Simulation summary

[r2SCAN ΔSCF on r2SCAN+rVV10 geometries] α-cristobalite SiO2(101) with 4.9 single silanols per nm², C atom (in C3H9O4Si; bonded to 3 H and O) of the adsorbed product of the step O-SiHMe(OEt)* + O3 → O-SiH(OEt)(OOOMe)* (earlier: SiHMe(OEt)2 binds at O-H and loses OEt as EtOH), coverage 0.61 per nm² (remark: not checked against measurements; the product may have lower forms): core-level C 1s binding-energy shift (relative to C bonded to 3 H and Si in gaseous SiHMe(OEt)2) = 1.88 eV, initial-state part of the C 1s shift (relative to C bonded to 3 H and Si in gaseous SiHMe(OEt)2) = 2.24 eV, final-state (screening) part of the C 1s shift (relative to C bonded to 3 H and Si in gaseous SiHMe(OEt)2) = -0.36 eV